Within HSE06 on r2SCAN geometries, an In atom (neighbours O at 2.04, 2.11, 2.20 and 2.27 Å; nearest metal In at 3.09 Å; 2.08 Å from the defect) with the most spin in its sphere at an O vacancy (charge +1; the missing O was bonded to 3 In; nearest metals In at 2.1 Å, In at 2.2 Å, In at 2.3 Å, Zn at 2.9 Å and Ga at 3.4 Å) in amorphous phase of InGaZnO4 (3 K/ps quench) (remark: a learned potential made the glass; this form is never the stable one in HSE06) is found to have a s-channel spin population in the atom's projector augmented-wave sphere of 0.097 electrons, an atomic p spin population (PAW sphere) of 0.046 electrons and a d-orbital spin population in the atom's PAW sphere of 0.008 electrons.